DFT results

Interstitial Au in 3C-SiC (F-43m) was studied in DFT-r2SCAN (remark: the guest may have taken a host atom's site), where its r_min(Au–C), charge state q = +2 equals 2.06 Å.